{"compound": "La₉In₃O₂", "space_group": "P3̄m1", "method": "MS-PBEl", "electronic DOS in a window of about ±0.4 eV centered on the Fermi energy [states/eV per atom]": 0.899}
{"compound": "Hf₃Co", "space_group": "Pm3̄n", "method": "PBEsol", "electronic DOS in a window of about ±0.4 eV centered on the Fermi energy [states/eV per atom]": 1.296}
{"compound": "Sc2Co3Al", "space_group": "R-3m", "method": "AM05+SOC", "electronic DOS in a window of about ±0.4 eV centered on the Fermi energy [states/eV per atom]": 1.260}
{"compound": "Sr₄Ag₆AlGaSn₈", "space_group": "I4̄2m", "method": "r2SCAN", "remark": "doubtful", "electronic DOS in a window of about ±0.4 eV centered on the Fermi energy [states/eV per atom]": 0.254}
{"compound": "Au3CuSn4", "space_group": "P-3m1", "system": "In substituting for Sn (site 1 of 4), 1 in 24", "method": "LDA", "electronic DOS in a window of about ±0.4 eV centered on the Fermi energy [states/eV per atom]": 0.355}
{"compound": "La2AgBi", "space_group": "P4/mmm", "system": "Cu substituting for Ag, 1 in 8", "method": "HSE06", "electronic DOS in a window of about ±0.4 eV centered on the Fermi energy [states/eV per atom]": 0.704}
{"compound": "Cu3SbS4", "space_group": "Pmn21", "system": "P substituting for Sb, 1 in 4", "method": "HSE06", "electronic DOS in a window of about ±0.4 eV centered on the Fermi energy [states/eV per atom]": 0.003}
{"compound": "NbW₃S₃Se₅", "space_group": "P3m1", "system": "Cl dopant on a S site (site 1 of 3), 1 in 9", "method": "optB88-vdW", "electronic DOS in a window of about ±0.4 eV centered on the Fermi energy [states/eV per atom]": 0.311}
{"compound": "L12 TaRh₃", "space_group": "Pm3̄m", "system": "In dopant on a Ta site, 1 in 8", "method": "LDA", "electronic DOS in a window of about ±0.4 eV centered on the Fermi energy [states/eV per atom]": 0.679}
{"compound": "MgPt9Al2", "space_group": "P4/mmm", "system": "Ga substituting for Al, 1 in 8", "method": "r²SCAN+SOC", "electronic DOS in a window of about ±0.4 eV centered on the Fermi energy [states/eV per atom]": 0.630}
{"compound": "ZrPd₁₄Au", "space_group": "P4/mmm", "system": "neutral Au antisite on the Pd site (site 5 of 5), 32-atom cell", "method": "HISS", "electronic DOS in a window of about ±0.4 eV centered on the Fermi energy [states/eV per atom]": 0.661}
{"compound": "Pd₃In", "space_group": "Pm3̄m", "system": "Cr dopant on an In site, 1 in 8", "method": "LDA", "electronic DOS in a window of about ±0.4 eV centered on the Fermi energy [states/eV per atom]": 0.778, "spin polarization ratio near the Fermi energy [%]": 12.53, "largest local spin magnetic moment μ_spin [Bohr magnetons]": 2.744}
{"compound": "Nb₂Zn₃Ga", "space_group": "R3̄m", "system": "neutral Ga antisite on the Nb site, 24-atom cell", "method": "rev-vdW-DF2", "electronic DOS in a window of about ±0.4 eV centered on the Fermi energy [states/eV per atom]": 0.472}
{"compound": "Pd4Au2Ag", "space_group": "P1", "system": "neutral Au vacancy (next to 2 Ag, 2 Au and 8 Pd), 28-atom cell", "method": "PBEsol", "electronic DOS in a window of about ±0.4 eV centered on the Fermi energy [states/eV per atom]": 1.106}
{"compound": "SnGe₃", "space_group": "R3̄m", "method": "optB88-vdW", "electronic DOS in a window of about ±0.4 eV centered on the Fermi energy [states/eV per atom]": 0.083}
{"compound": "Au₅Ag₅Sn₂", "space_group": "C2/m", "method": "r²SCAN+rVV10", "electronic DOS in a window of about ±0.4 eV centered on the Fermi energy [states/eV per atom]": 0.267}
{"compound": "Mg₃RhZn₈", "space_group": "R3m", "system": "Sn dopant on a Zn site (site 3 of 4), 12.5% Sn", "method": "r2SCAN", "remark": "doubtful", "electronic DOS in a window of about ±0.4 eV centered on the Fermi energy [states/eV per atom]": 0.285}
{"compound": "Hf₃CoSi₃", "space_group": "C2/m", "system": "Sb dopant on a Si site (next to 3 Co, 5 Hf and 1 Si), 5.56% Sb", "method": "LDA", "remark": "doubtful: the average over energy may be far from the value at the Fermi level itself, and can even change the other way", "electronic DOS in a window of about ±0.4 eV centered on the Fermi energy [states/eV per atom]": 0.532}
{"compound": "TiW₂Al₅", "space_group": "P4/mmm", "method": "HISS", "electronic DOS in a window of about ±0.4 eV centered on the Fermi energy [states/eV per atom]": 0.376}
{"compound": "Ta₂WN₃", "space_group": "P6̄m2", "system": "neutral N vacancy defect (next to 6 Ta), 24-atom cell", "method": "r²SCAN+SOC", "electronic DOS in a window of about ±0.4 eV centered on the Fermi energy [states/eV per atom]": 0.338}
{"compound": "Zn₂Al₃", "space_group": "P3̄m1", "method": "HSE12", "electronic DOS in a window of about ±0.4 eV centered on the Fermi energy [states/eV per atom]": 0.300}
{"compound": "ScHfCuGa", "space_group": "F4̄3m", "system": "neutral Sc antisite on the Cu site, 32-atom cell", "method": "r2SCAN", "electronic DOS in a window of about ±0.4 eV centered on the Fermi energy [states/eV per atom]": 0.593, "spin polarization ratio near the Fermi energy [%]": 10.81, "net spin magnetic moment per cell [Bohr magnetons]": 9.201, "largest local spin magnetic moment μ_spin [Bohr magnetons]": 0.932}
{"compound": "Fe₂CoNi", "space_group": "P6̄m2", "system": "neutral Ni vacancy defect, 36-atom cell", "method": "PBEsol", "electronic DOS in a window of about ±0.4 eV centered on the Fermi energy [states/eV per atom]": 1.574, "spin polarization ratio near the Fermi energy [%]": -5.30, "net spin magnetic moment per cell [Bohr magnetons]": 56.82, "largest local spin magnetic moment μ_spin [Bohr magnetons]": 2.201}
{"compound": "Zr₂MoGe₂", "space_group": "P4/mbm", "system": "Ti dopant on a Zr site, 1 in 12", "method": "r2SCAN", "electronic DOS in a window of about ±0.4 eV centered on the Fermi energy [states/eV per atom]": 0.357}